DFT results

## Pd4BiP (Cm, #8)
AM05 results
remark: doubtful: it includes the strain energy of another functional's geometry
energy of mixing from Pd2P and Pd2Bi in the Cmc21 structure: 14.47 meV/atom

## Pd4AuCu (P4/mmm), (101) surface, 10.7 Å film
HSEsol results
density of states within about 0.2 eV of the Fermi level: 0.610 states/eV per atom

## Al2B3As3Sb2 (C2, #5), Al-site Ga (site 2 of 2), 1 out of 10
r2SCAN results
density of states within about 0.4 eV of the Fermi level: 0.071 states/eV per atom

## ScHfTe4 (P2/m, #10)
rVV10 results
volume: 31.2 Å³/atom